Simulation summary

DFT-r2SCAN predicts that a molecule of O₂ occupying an interstice in an amorphous oxide of Ga and Zn in the atomic ratio 1:2 (site by a void, relaxed structure for q = 0: triplet O₂, zero metal coordination on each O) (remark: a learned potential made the glass; not checked against measurements, and a related check on crystals missed; one site in one model) has a (0/1-) charge transition level below the CBM of 0.34 eV.
rev-vdW-DF2//r²SCAN+rVV10 gives gaseous AlF(OCH3)2 (remark: only r2SCAN+rVV10 has a lab check's verdict) an energy change on forming the dimer from two monomers, per dimer of -2.76 eV.
r²SCAN ΔSCF on r²SCAN+rVV10 geometries predicts that an O atom (in CO2; bonded to C) of reacted CO2 (inserted into a surface Si-O bond) on amorphous SiO₂ surface at a coverage of 4.1 OH per nm² (0.69 nm⁻² coverage) (remark: not checked against measurements; one small patch, and a learned potential made the glass; the surface is metastable, as it has a lower form; other products may be lower) has an O 1s core-level shift with respect to C-bound O in gaseous CO₂ of -3.02 eV, an initial-state contribution to the O 1s core-level shift relative to O bonded to C in gas-phase CO₂ of -1.22 eV and an O 1s core-level shift minus its initial-state part, relative to O bonded to C in gas-phase CO₂ of -1.80 eV.
rev-vdW-DF2 predicts that the reaction NiO(dmap)* → NiO* + dmap* on Ni(111) (dmap: 1-dimethylamino-2-propoxide) (remark: the saddle has no imaginary mode on a rigid slab; DFT didn't follow the whole path) has a TS Ni···O distance (bond cleavage) of 3.01 Å, a Q_ads^TS (Bader, net) of -1.08 e and a zero-point energy correction to the forward activation energy of -0.04 eV.